When PbAl$_{2}$O(BO$_{3}$)$_{2}$ (#167) is calculated with r²SCAN, the magnetic moment is 0.00 μB/atom.
When CsGaTiO4 (Pna21) is calculated with r²SCAN, the magnetic moment is 0.00 μB/atom.
We ran r²SCAN on VCo$_{3}$Si$_{6}$ (#116) and found that its magnetic moment is 0.00 μB/atom.
When RaTe (#221) is calculated with r2SCAN+rVV10, the magnetic moment is 0.00 μB/atom.
When PtO2 (Pa-3) is calculated with r²SCAN, the magnetic moment is 0.00 μB/atom.
When Hf2OsSi2 (P4/mbm) is calculated with r²SCAN, the magnetic moment is 0.00 μB/atom.
When Mg$_{2}$SnSiP$_{4}$ (#1) is calculated with r2SCAN+rVV10, the magnetic moment is 0.00 μB/atom.
When Sr$_{2}$NdTaO$_{6}$ (#14) is calculated with r²SCAN (remark: 4f moments left out), the magnetic moment is 0.00 μB/atom.
When BiTa$_{8}$Nb$_{7}$O$_{40}$ (#8) is calculated with r2SCANh, the magnetic moment is 0.00 μB/atom.
When La$_{24}$OTe$_{45}$I (#8) is calculated with r²SCAN, the magnetic moment is 0.00 μB/atom.
We ran r2SCAN+rVV10 on Pm2Cd3F12 (P-3) (remark: 4f moments left out) and found that its magnetic moment is 0.00 μB/atom.
When Bi$_{15}$SbO$_{8}$F$_{32}$ (#1) is calculated with r2SCAN+rVV10, the magnetic moment is 0.00 μB/atom.
We ran GGA-PBEsol on Sc$_{4}$Hf$_{3}$O$_{12}$ (#2) and found that its magnetic moment is 0.00 μB/atom.
When NaSr$_{4}$O$_{4}$F (#87) is calculated with GGA-PBEsol, the magnetic moment is 0.00 μB/atom.
We ran r²SCAN on Ti$_{2}$SbN (#63) and found that its magnetic moment is 0.00 μB/atom.
We ran r2SCAN+rVV10 on CdAl (#129) and found that its magnetic moment is 0.00 μB/atom.
When Nb$_{6}$CoGa$_{3}$ (#38) is calculated with r²SCAN, the magnetic moment is 0.00 μB/atom.
When NiV2O6 (P2/m) is calculated with r2SCAN+U (remark: the magnetic order is undecided), the magnetic moment is 0.22 μB/atom.
When Mg3V2O5 (C2/m) is calculated with r2SCANh, the magnetic moment is 0.00 μB/atom.
When Mn2O3 (Pbcn) is calculated with r²SCAN, the magnetic moment is 0.00 μB/atom.
When Pt$_{15}$TcPS$_{15}$ (#1) is calculated with r²SCAN, the magnetic moment is 0.00 μB/atom.
When Rh$_{2}$Te$_{3}$ (#167) is calculated with r²SCAN, the magnetic moment is 0.00 μB/atom.
When hexagonal Laves phase HoMg$_{2}$ is calculated with r²SCAN (remark: 4f moments left out), the magnetic moment is 0.00 μB/atom.
We ran r²SCAN on Zr$_{3}$W$_{2}$N$_{6}$ (#166) and found that its magnetic moment is 0.00 μB/atom.
We ran rev-vdW-DF2 on InTe$_{2}$ (#164) and found that its magnetic moment is 0.00 μB/atom.
We ran r2SCAN+rVV10 on IrIn$_{15}$Sb$_{16}$ (#119) and found that its magnetic moment is 0.00 μB/atom.
When Be31InPTe31 (P1) is calculated with HSE, the magnetic moment is 0.00 μB/atom.
When Ag$_{23}$InS$_{8}$Br$_{8}$ (#5) is calculated with r2SCANh, the magnetic moment is 0.00 μB/atom.
When Li$_{3}$La$_{3}$W$_{2}$O$_{12}$ (#230) is calculated with r²SCAN, the magnetic moment is 0.00 μB/atom.
We ran r²SCAN on Pt3GaSb (P4/nmm) and found that its magnetic moment is 0.00 μB/atom.
When Ca9Pt6H (R-3) is calculated with r²SCAN, the magnetic moment is 0.00 μB/atom.
When TiTa$_{2}$O$_{7}$ (#2) is calculated with HSE, the magnetic moment is 0.00 μB/atom.